[PBEsol] InNa2AsI6 (space group R3, #146) (remark: doubtful): mean electronic relative permittivity = 8.536, long-wavelength refractive index (mean over directions) = 2.922
[MACE-MPA-0 (machine-learned potential)] SnIrCa (space group P4/nmm, #129): bulk modulus = 50 GPa
[MACE-MPA-0 (machine-learned potential)] MoWZr (space group I4mm, #107): elastic constant C44 = 59.76 GPa, Poisson's ratio (Hill average) = 0.343, longitudinal speed of sound in a polycrystal = 5.144 km/s, transverse speed of sound in a polycrystal = 2.513 km/s, elastic Debye temperature = 321.9 K
[HSE06] GeCrTe3 (space group R-3, #148) (remark: doubtful: it includes the strain energy of another functional's geometry): energy of formation = -0.35 eV per atom
[SevenNet-0 (machine-learned potential)] Al4BAs5 (space group R3m, #160): volume = 21.5 Å³ per atom
[PET-MAD-S 1.6 (machine-learned potential)] AlAgZn (space group P-6m2), on the lattice of MgAgZn: lowest optical phonon at the zone centre (negative if imaginary) = -34.65 cm⁻¹
[LDA] Al2Ga2SrBa (space group P4mm, #99) (remark: doubtful): density of states within about 0.2 eV of the Fermi level = 0.221 states/eV per atom
[HSE06] BeMn3Te4 (space group Cm): energy of formation = -0.62 eV per atom
[HSE06+D3(BJ)] Zr4Se3S5 (space group Cm, #8): energy of formation = -1.73 eV per atom
[PBEsol] PbSrLi2P2 (space group P-3m1, #164): elastic Debye temperature = 311.2 K
[PBEsol] VSrF6 (space group R-3m, #166): calculated band gap = 0.00 eV
[AM05] Fe2Pb2OS2F2 (space group I4/mmm, #139), external pressure of 2 GPa: density of states within about 0.2 eV of the Fermi level = 0.487 states/eV per atom, spin polarisation near the Fermi level = -50.34 %, largest spin moment on one atom = 3.296 μB